## Fe₂CoMn (110) surface (space group P4/mmm, no. 123), thickness t = 5.9 Å
DFT-PBE results
magnetic moment: 2.2 μB per atom

## Ru₄CoNiAl₆ (010) surface (space group Cmmm, no. 65), thickness t = 18.5 Å
DFT-PBEsol results
magnetic moment: 0.0 μB per atom

## B2 NiMn (space group Pm-3m), (110) surface, 16.3 Å film
WC results
magnetic moment: 2.2 μB per atom

## Cs₂AgTiF₆ (space group Fm3̄m, no. 225)
DFT (LDA) results
magnetic moment: 0.1 μB per atom

## Fe₃Ni₃O₈ (space group R3̄m, no. 166)
DFT-PBEsol results
remark: doubtful
magnetic moment: 0.4 μB per atom

## CaCo2P2 (space group I4/mmm), (100) surface, 5.7 Å film
DFT (LDA) results
magnetic moment: 0.0 μB per atom

## europium monoxide (EuO) (space group Fm3̄m, no. 225), (001)-oriented surface, thickness t = 5.1 Å
DFT-PBEsol results
magnetic moment: 3.5 μB per atom

## MnSnSbAsO₈ (space group Cm, no. 8)
DFT-r2SCAN results
magnetic moment: 0.4 μB per atom

## MnPdNiAl (110) surface (space group P4mm, no. 99), thickness t = 4.2 Å
DFT-PBE results
magnetic moment: 1.1 μB per atom

## hcp nickel
DFT (LDA) results
magnetic moment: 0.6 μB per atom
experiment: Ni (Fm-3m): saturation moment per atom = 0.606 μB (at absolute zero)

## NbVSn₂O₈ (space group Immm, no. 71)
DFT (LDA) results
magnetic moment: 0.2 μB per atom

## Fe₃Co₂Ni (space group P4/mmm, no. 123)
DFT-PBE results
magnetic moment: 2.1 μB per atom

## L12 MnNi3 (space group Pm-3m)
DFT-PBE results
magnetic moment: 1.2 μB per atom
experiment: saturation moment per atom = 1.02 μB (Cu3Au type (L1_2))

## L12 FePd₃
DFT-PBEsol results
magnetic moment: 1.1 μB per atom
experiment: saturation moment per atom = 1 μB (Cu3Au type, approximate value)

## B2 cobalt monosilicide
DFT-PBE results
magnetic moment: 0.3 μB per atom

## ScTiAl₂O₆ (space group R3, no. 146)
DFT-PBEsol results
magnetic moment: 0.1 μB per atom

## MnCoPdNi (space group Pmm2, no. 25)
AM05 results
magnetic moment: 1.5 μB per atom

## antiperovskite Mn₃AgN
DFT-r2SCAN results
magnetic moment: 2.2 μB per atom

## manganese(III) arsenate (MnAsO₄) (space group Cmcm, no. 63)
DFT-PBE results
magnetic moment: 0.7 μB per atom

## PdNi (101̄1) surface (space group R3̄m, no. 166), thickness t = 4.6 Å
DFT-PBE results
magnetic moment: 0.5 μB per atom

## WRe₂S₆, 2D slab
DFT (LDA) results
remark: doubtful: the smearing may have much effect on the result
magnetic moment: 0.0 μB per atom

## B2 CoFe (110) surface (space group Pm3̄m, no. 221), thickness t = 10.0 Å
DFT-PBE results
magnetic moment: 2.3 μB per atom

## CoPd, (11-20) film, about 8 Å thick, with Cu for the outermost Pd
DFT-PBEsol results
magnetic moment: 1.0 μB per atom

## WMn₂B₄ (space group Immm, no. 71)
DFT-PBEsol results
magnetic moment: 0.5 μB per atom

## europium hexaboride (EuB₆) (space group Pm3̄m, no. 221), (110)-oriented surface, thickness t = 5.8 Å
r²SCAN+rVV10 results
magnetic moment: 1.0 μB per atom

## AlCu₃, (111)-oriented film, about 8 Å thick, with iron in place of the outermost aluminum
DFT-PBE results
magnetic moment: 0.4 μB per atom

## CoNiCu (112̄0) surface (space group P3m1, no. 156), thickness t = 6.3 Å
DFT-PBE results
magnetic moment: 0.8 μB per atom

## lithium iron(III) oxide (LiFeO₂) (space group R3̄m, no. 166), (112̄0)-oriented surface, thickness t = 8.4 Å
DFT-PBEsol results
magnetic moment: 0.6 μB per atom

## ilmenite nickel titanate (101̄1) surface (space group R3̄, no. 148), thickness t = 8.4 Å
DFT-r2SCAN results
magnetic moment: 0.4 μB per atom

## MnZn₄Se₅ (112̄0) surface (space group R3m, no. 160), thickness t = 8.2 Å
AM05 results
magnetic moment: 0.5 μB per atom

## Ca₂Ti₂MnO₈ (space group C2/m, no. 12)
DFT-PBEsol results
magnetic moment: 0.2 μB per atom

## Ge2RhVTe6 (space group R3), sheet, 1 layer
DFT (LDA) results
magnetic moment: 0.2 μB per atom